When SrCa2Mg3O6 (C2/m) is calculated with r2SCAN meta-GGA, the electron effective mass is 0.37 mₑ.
We ran r2SCAN meta-GGA on Mg₄ZnCdO₆ (No. 6) and found that its electron effective mass is 0.28 mₑ.
We ran DFT-LDA on La₃ScH₄I₈ (No. 44) (remark: doubtful) and found that its electron effective mass is 1.70 mₑ.
We ran r2SCAN meta-GGA on RbTlAu₂I₄ (No. 23) (remark: doubtful) and found that its electron effective mass is 1.08 mₑ.